First-principles data

[r²SCAN] B₀.₉₃₈Mo₀.₀₆₂P [F4̄3m], substitutionally disordered alloy: mixing energy = 92.4 meV atom⁻¹, symmetric Margules parameter W = 3.153 eV per shared site, net spin magnetic moment per atom = 0.00 μ_B/atom, ρ_calc = 3.22 g/cm³, volume in excess of the Vegard's law prediction = 0.3 %
[r²SCAN] Sr3V1.5P0.5O8 [R-3m], random alloy: mixing energy = 1.9 meV atom⁻¹, symmetric Margules parameter W = 0.066 eV per shared site, ρ_calc = 4.49 g/cm³, volume in excess of the Vegard's law prediction = 0.1 %
[r²SCAN] Ni2.25Pd0.75B [Pnma], random alloy: mixing energy = 66.3 meV atom⁻¹, symmetric Margules parameter W = 0.471 eV per shared site, ρ_calc = 9.16 g/cm³, volume in excess of the Vegard's law prediction = 1.2 %
[r2SCAN+rVV10] Pd(S₀.₇₅Se₀.₂₅)₂ [Pbca], substitutionally disordered alloy: mixing energy = 9.8 meV atom⁻¹, symmetric Margules parameter W = 0.078 eV per shared site, ρ_calc = 5.41 g/cm³, volume in excess of the Vegard's law prediction = 0.5 %
[r2SCAN+rVV10] ZnSnAs0.75P1.25 [I-42d], random alloy: mixing energy = 3.8 meV atom⁻¹, symmetric Margules parameter W = 0.033 eV per shared site, ρ_calc = 4.97 g/cm³, volume in excess of the Vegard's law prediction = -0.1 %
[r²SCAN] Cu₀.₁₂₅Ag₀.₈₇₅GaS₂ [I4̄2d], substitutionally disordered alloy: mixing energy = 5.9 meV atom⁻¹, symmetric Margules parameter W = 0.216 eV per shared site, ρ_calc = 4.64 g/cm³, volume in excess of the Vegard's law prediction = -0.1 %
[r2SCAN+rVV10] Zr(Te₀.₇₄₀₅Se₀.₂₅₉₅)₂ [P3̄m1], substitutionally disordered alloy: mixing energy = 8.2 meV atom⁻¹, symmetric Margules parameter W = 0.064 eV per shared site, ρ_calc = 5.95 g/cm³, volume in excess of the Vegard's law prediction = 1.4 %
[r²SCAN] AgIn₀.₅Sc₀.₅O₂ [R3̄m], substitutionally disordered alloy: mixing energy = 15.6 meV atom⁻¹, symmetric Margules parameter W = 0.250 eV per shared site, ρ_calc = 6.38 g/cm³, volume in excess of the Vegard's law prediction = 0.2 %
[r²SCAN] Ni₃Pt₀.₅Al₀.₅ [Pm3̄m], substitutionally disordered alloy: mixing energy = 32.9 meV atom⁻¹, symmetric Margules parameter W = 0.526 eV per shared site, net spin magnetic moment per atom = 0.43 μ_B/atom, ρ_calc = 10.41 g/cm³, volume in excess of the Vegard's law prediction = 0.2 %
[r²SCAN] Ba1.5Sr0.5ZnWO6 [Fm-3m], random alloy: mixing energy = 2.3 meV atom⁻¹, symmetric Margules parameter W = 0.060 eV per shared site, ρ_calc = 7.49 g/cm³, volume in excess of the Vegard's law prediction = 0.0 %
[r²SCAN] Cu0.492Al0.508 [Fm-3m], random alloy: mixing energy = -104.4 meV atom⁻¹, symmetric Margules parameter W = -0.418 eV per shared site, ρ_calc = 5.61 g/cm³, volume in excess of the Vegard's law prediction = -2.0 %
[r²SCAN] V₀.₅Mn₀.₅B [Cmcm], substitutionally disordered alloy: mixing energy = 47.5 meV atom⁻¹, symmetric Margules parameter W = 0.380 eV per shared site, net spin magnetic moment per atom = 0.51 μ_B/atom, ρ_calc = 6.07 g/cm³, volume in excess of the Vegard's law prediction = 0.8 %
[r²SCAN] (Nb₀.₈₇₅Fe₀.₁₂₅)₂O₅ [C2/c], substitutionally disordered alloy: mixing energy = 24.0 meV atom⁻¹, symmetric Margules parameter W = 0.768 eV per shared site, net spin magnetic moment per atom = 0.00 μ_B/atom, ρ_calc = 5.21 g/cm³, volume in excess of the Vegard's law prediction = 0.2 %
[r²SCAN] BaSi₀.₈₇₅Ge₀.₁₂₅O₃ [P2₁2₁2₁], substitutionally disordered alloy: mixing energy = 1.1 meV atom⁻¹, symmetric Margules parameter W = 0.053 eV per shared site, ρ_calc = 4.49 g/cm³, volume in excess of the Vegard's law prediction = 0.0 %
[r2SCAN+U] BaMo₀.₅Zr₀.₅(PO₄)₂ [P1̄], substitutionally disordered alloy: mixing energy = 1.5 meV atom⁻¹, symmetric Margules parameter W = 0.073 eV per shared site, ρ_calc = 3.98 g/cm³, volume in excess of the Vegard's law prediction = 0.0 %
[r2SCAN+rVV10] Pb0.5Sc0.5S [Fm-3m], random alloy (remark: The cell didn't keep the structure that is given, since its atoms moved up to 1.8 Å from their sites and it was strained by 10%, so its values are those of a distorted form): mixing energy = 45.6 meV atom⁻¹, symmetric Margules parameter W = 0.365 eV per shared site, ρ_calc = 5.45 g/cm³, volume in excess of the Vegard's law prediction = 14.1 %
[r²SCAN] (Ga₀.₇₅Al₀.₂₅)₂O₃ [R3̄c], substitutionally disordered alloy: mixing energy = 8.1 meV atom⁻¹, symmetric Margules parameter W = 0.108 eV per shared site, ρ_calc = 5.90 g/cm³, volume in excess of the Vegard's law prediction = 0.1 %
[r2SCAN+rVV10] Al₀.₇₃₃V₀.₂₆₇Sb [F4̄3m], substitutionally disordered alloy: mixing energy = 8.3 meV atom⁻¹, symmetric Margules parameter W = 0.085 eV per shared site, net spin magnetic moment per atom = 0.27 μ_B/atom, ρ_calc = 4.38 g/cm³, volume in excess of the Vegard's law prediction = 0.6 %
[r2SCAN+rVV10] HgTeS (S fraction 0.257) [F4̄3m], substitutionally disordered alloy: mixing energy = 14.6 meV atom⁻¹, symmetric Margules parameter W = 0.153 eV per shared site, ρ_calc = 7.86 g/cm³, volume in excess of the Vegard's law prediction = -0.4 %
[r²SCAN] Ti₂In₀.₇₅Ga₀.₂₅N [P6₃/mmc], substitutionally disordered alloy: mixing energy = 7.0 meV atom⁻¹, symmetric Margules parameter W = 0.149 eV per shared site, ρ_calc = 6.35 g/cm³, volume in excess of the Vegard's law prediction = 0.0 %
[r²SCAN] Ir0.254Rh0.746 [Fm-3m], random alloy: mixing energy = -17.2 meV atom⁻¹, symmetric Margules parameter W = -0.091 eV per shared site, ρ_calc = 15.07 g/cm³, volume in excess of the Vegard's law prediction = 0.0 %
[r²SCAN] Y₀.₂₅Zr₀.₇₅B₂ [P6/mmm], substitutionally disordered alloy: mixing energy = 8.7 meV atom⁻¹, symmetric Margules parameter W = 0.139 eV per shared site, ρ_calc = 5.81 g/cm³, volume in excess of the Vegard's law prediction = -0.3 %
[r²SCAN] W0.238Mo0.762Si2 [I4/mmm], random alloy: mixing energy = -0.6 meV atom⁻¹, symmetric Margules parameter W = -0.011 eV per shared site, ρ_calc = 7.16 g/cm³, volume in excess of the Vegard's law prediction = 0.0 %
[r2SCAN+rVV10] InGaSe (In fraction 0.625) [P6̄m2], substitutionally disordered alloy: mixing energy = 12.4 meV atom⁻¹, symmetric Margules parameter W = 0.105 eV per shared site, ρ_calc = 5.32 g/cm³, volume in excess of the Vegard's law prediction = 0.4 %